Simulation summary

MACE-MPA-0+D3(BJ) (machine-learned potential) predicts that ordered MoS₁.₇₅Se₀.₂₅ [P3m1] (at 2 GPa) has a volume of 17.6 Å³ per atom.

SevenNet-0 (machine-learned potential) gives In₃PAsSb [Imm2] a volume of 30.6 Å³ per atom.